Computed values

1. Ba$_3$Ti$_2$PbO$_9$ (space group Amm2), neutral interstitial lead ($\mathrm{Pb_{i}}$), 30-atom host supercell, chemical potentials taken from the elemental phases: r²SCAN (remark: doubtful: the cell, or its vacuum, may be too small for this result) E$_f$ 8.65 eV
2. (110)-oriented Tl$_2$ReCl$_2$Br$_4$ surface (space group C2/m), 11.5 Å thin film: HSE (remark: not the ground state) nearest-neighbor distance averaged over all atoms 2.634 Å, film thickness measured between the outermost atomic centers 9.108 Å, minimum nearest-neighbour distance 2.345 Å
3. (100)-oriented La$_2$YNi$_2$B$_2$N$_3$ surface (space group I4/mmm), 5.5 Å thin film: r²SCAN (remark: doubtful) density of electronic states g(E) within roughly 0.2 eV on either side of the Fermi level 0.475 states/eV per atom
4. Ga2GeO5 (space group Pnnm): r²SCAN strong optical absorption onset E$_{onset}$ at 10 μm⁻¹ 4.958 eV, reflectivity R(λ = 589 nm) 8.551 %, 589 nm refractive index 1.827, k (589 nm) 0.000, 193 nm refractive index 2.043, k (193 nm) 0.418
5. NbSn$_3$S$_8$ (space group C2/m), nanosheet, 1L nanosheet: optB88-vdW (remark: doubtful) WF 6.19 eV
6. (11-20)-oriented Al$_2$BP$_2$As surface (space group P3m1), 7.4 Å thin film: PET-MAD-S 1.6 (machine-learned potential) surface energy 0.91 J/m^2
7. HfSeHBr, neutral hafnium monovacancy ($\mathrm{V_{Hf}}$) in a sheet, 36-atom supercell: r²SCAN (remark: doubtful) EA 5.86 eV
8. MgZrSb (space group I4/mmm): PET-OMat-S (machine-learned potential) (remark: without LO-TO splitting) maximum zone-center phonon frequency (no LO-TO splitting) 238 1/cm
9. HfIrCu$_4$ (space group F-43m), tantalum on the hafnium site ($\mathrm{Ta_{Hf}}$), 1-in-4 replacement: GGA-PBEsol density of electronic states g(E) within roughly 0.4 eV on either side of the Fermi level 0.558 states/eV per atom
10. Pd$_4$Cu$_3$Sn$_2$ (space group C2/m), neutral tin monovacancy ($\mathrm{V_{Sn}}$), 36-atom host supercell, chemical potentials taken from the elemental phases: GGA-PBEsol (remark: doubtful) E$_f$ 2.49 eV
11. NbTi$_5$Si$_6$ (space group Immm), arsenic on the silicon site ($\mathrm{As_{Si}}$) (site 1 of 3), 1-in-12 replacement: r²SCAN lattice parameter a 3.590 Å, b 4.441 Å, c-axis lattice parameter 22.45 Å, average of the 12 shortest interatomic distances from the doping site 2.797 Å, ΔV/V (per-atom volumes) 1.868 %
12. Ba$_2$P$_7$I (space group P2$_1$/m), sulfur on the phosphorus site ($\mathrm{S_{P}}$) (site 5 of 5), 1-in-28 replacement: AM05 net spin magnetic moment per cell 1 μ_B, maximum spin magnetic moment on a single atom 0.316 μ_B
13. In$_2$SiS$_3$ (space group P-1), nanosheet, 1L nanosheet: HSE calculated bandgap 3.01 eV
14. (100)-oriented MnCo$_5$Zn$_2$ surface (space group I4/mmm), 6.0 Å thin film: GGA-PBEsol surface energy 2.29 J/m^2
15. (001)-oriented CsTiTe$_2$ surface (space group C2/c), 8.8 Å thin film: HSE surface energy 0.42 J/m^2
16. VPt$_3$ (space group Pm-3m), magnesium on the platinum site ($\mathrm{Mg_{Pt}}$), 4.17% Mg doping: TM density of electronic states g(E) within roughly 0.4 eV on either side of the Fermi level 0.886 states/eV per atom, near-E$_F$ spin polarization 71.67 %, maximum spin magnetic moment on a single atom 1.530 μ_B
17. MgCdO2 (space group Pmmn), (010) surface, 6.7 Å film: r²SCAN surface energy 0.80 J/m^2
18. tetragonal SrHfO3 (space group I4/mcm), Mg substituting for Sr, 1 in 6: HSE calculated largest eigenvalue gap in the neighborhood of the Fermi level 5.700 eV, calculated electronic gap between occupied and empty levels 5.700 eV; vs lab value: undoped SrHfO3 (cubic perovskite, Pm-3m): band gap 6.1 eV
19. ScPdP (space group Pnma), (010) surface, 7.6 Å film: HSE calculated minimum direct band gap 0.733 eV
20. MgScIrNi (space group F-43m), platinum on the iridium site ($\mathrm{Pt_{Ir}}$), 1-in-8 replacement: r²SCAN density of electronic states g(E) within roughly 0.4 eV on either side of the Fermi level 0.427 states/eV per atom
21. SbTeCl, neutral antimony monovacancy ($\mathrm{V_{Sb}}$) in a sheet, 36-atom supercell: HSE06+D3(BJ) (remark: doubtful) VBM depth below vacuum 5.66 eV
22. (110)-oriented LiZrRhSn surface (space group F-43m), 9.0 Å thin film: HSE EA 2.99 eV
23. (10-11)-oriented PtCu$_6$ surface (space group R-3m), 6.9 Å thin film: r2SCAN+D3(BJ) surface energy 2.26 J/m^2
24. (100)-oriented ordered Rb$_{0.8}$K$_{0.2}$F surface (space group I4/m), 8.8 Å thin film: HSE EA 0.58 eV
25. (001)-oriented gallium monosulfide surface (space group Pnnm), 10.9 Å thin film: HISS (remark: doubtful: it includes the strain energy of another functional's geometry) surface energy 0.65 J/m^2
26. (0001)-oriented trigonal tellurium surface (space group P3$_1$21), 11.9 Å thin film: GGA-PBEsol EA 5.03 eV; vs lab value: Te (P3121): electron affinity 4.6 eV
27. ordered In$_{0.25}$Al$_{0.75}$P$_{0.25}$As$_{0.75}$ (space group Pmm2), magnesium on the indium site ($\mathrm{Mg_{In}}$), 1-in-4 replacement: DD-RSH-CAM (remark: doubtful: the moment doesn't fit the electron count, so bands are partly filled on this k-mesh) calculated largest eigenvalue gap in the neighborhood of the Fermi level 1.471 eV, calculated electronic gap between occupied and empty levels 0.000 eV, net spin magnetic moment per cell 0.750 μ_B, maximum spin magnetic moment on a single atom 0.120 μ_B
28. α-K$_3$NiO$_2$, cobalt on the nickel site ($\mathrm{Co_{Ni}}$), 1-in-4 replacement: r2SCANh calculated largest eigenvalue gap in the neighborhood of the Fermi level 2.238 eV, calculated electronic gap between occupied and empty levels 2.238 eV, net spin magnetic moment per cell 5 μ_B, maximum spin magnetic moment on a single atom 1.904 μ_B
29. (110)-oriented ScZr$_4$Cu surface (space group P4/mmm), 8.9 Å thin film: GGA-PBEsol WF 3.70 eV
30. (101)-oriented Zr$_5$Fe$_4$Rh surface (space group P4/mmm), 6.2 Å thin film: HSE density of electronic states g(E) within roughly 0.2 eV on either side of the Fermi level 0.434 states/eV per atom, near-E$_F$ spin polarization -0.82 %, maximum spin magnetic moment on a single atom 2.937 μ_B
31. ordered NiGe$_{0.25}$Si$_{0.75}$ (space group Pmn2$_1$): HSE (remark: doubtful: it includes the strain energy of another functional's geometry) formation energy per atom -0.47 eV/atom
32. (010)-oriented Y$_2$ScIn$_3$Se$_6$ surface (space group C2/m), 6.0 Å thin film: DFT-LDA (remark: doubtful: it includes the strain energy of another functional's geometry) surface energy 0.84 J/m^2